rhombohedral IrCo2AgAl4 (11-20) in R-3m, #166, slab thickness = 6.3 Å | DFT-HSE06 (remark: doubtful) | density of states within about 0.2 eV of the Fermi level 0.342 states/eV per atom
tetragonal FeCuAl in P4/nmm, #129 | SCAN+rVV10 | density of states within about 0.2 eV of the Fermi level 0.396 states/eV per atom | spin polarisation near the Fermi level -20.65 % | largest spin moment on one atom 2.414 μB